[rev-vdW-DF2] CH3O adsorbed on Ir(211) precovered with 9.1 CO per nm², 1.09 nm² cell: shortest O–Ir bond length between adsorbate and surface = 2.09 Å, max. C-H bond length (adsorbate) = 1.10 Å, carbon–oxygen bond length in the adsorbate = 1.44 Å